Simulation summary

compound & case & theory & remark & dopant formation energy with bixbyite Gd$_{2}$O$_{3}$ as source and monoclinic HfO$_{2}$ as sink [eV per Gd] \\
\hline
free-standing (101) slab of tetragonal (P42/nmc) HfO$_{2}$ with 6 cation layers & indexed on a 3.6 × 3.6 × 5.2 Å cell, with 2 H2O taken up on each face, doped with 2 Gd for Hf and 1 O vacancy per 45 Å² cell, dopants in the second cation layer at the face with the lower vacuum level before doping & r²SCAN on r²SCAN+rVV10 geometries & not checked against measurements & -0.413 \\